r2SCAN+rVV10 gives Dy:HfO2 in the antipolar Pbca phase, 6.25 cation% Dy, with compensating V_O on 1.56% of O sites (stress-free, one quasi-random Hf30Dy2O63 cell) a mean Bader charge of Dy of 2.21 e, a mean Bader charge of Hf of 2.73 e and a mean Bader charge of O of -1.37 e.